{"formula": "Fe7Al", "sg": "Im-3m", "xc": "r2SCAN", "shear modulus μ [GPa]": 88, "Young's modulus [GPa]": 225}
{"formula": "Li₆Si₂O₇", "sg": "P-42₁m, tetragonal", "xc": "r2SCAN", "shear modulus μ [GPa]": 61, "Young's modulus [GPa]": 148}